NbWNi2B2 (Pmn21)
functional: PBE
density: 10.72 g/cm³
decomposition energy (negative if stable): 7 meV per atom
atomization energy per atom: 6.72 eV per atom
density of states at the Fermi level: 0.53 per eV per atom

NbCoNi (Imma)
functional: r2SCAN
mean atomic volume: 13 A^3/atom

LiZnAl4Sb5 (I-4)
functional: r2SCAN
computed band gap E_g: 1.4 eV

MnCrIr2O5F3 (Pca2_1)
functional: r2SCAN+U
density: 7.90 g/cm³
decomposition energy (negative if stable): 66 meV per atom
density of states at the Fermi level: 0.27 per eV per atom

Ni2CrO5 (I4_1/amd)
functional: r2SCAN
magnetization M: 0.0 μ_B/atom

Ba3MgS4 (I-43m)
functional: r2SCAN
density: 4.30 g/cm³
atomization energy per atom: 4.53 eV per atom

Na3Ni2OsO6 (C2/m)
functional: r2SCAN
remark: the magnetic order is undecided
maximum local magnetic moment: 1.58 μ_B
saturation magnetisation μ_0M_s: 0.00 T
FM stabilisation energy against the most favourable competing order: -45 meV per magnetic atom

Np3Pt3Ga8 (Immm)
functional: r2SCAN
E_form: -0.7 eV per atom

KCdP (P4/nmm)
functional: HSEsol
magnetization M: 0.0 μ_B/atom

rhombohedral CsGeCl3 (R3m)
functional: r2SCAN
bulk modulus B: 12 GPa

KPt3Si (P4mm)
functional: r2SCAN
density: 11.73 g/cm³
atomization energy per atom: 4.96 eV per atom
density of states at the Fermi level: 0.39 per eV per atom

CsPb2Br2Cl3 (I4cm)
functional: PBE
magnetization M: 0.0 μ_B/atom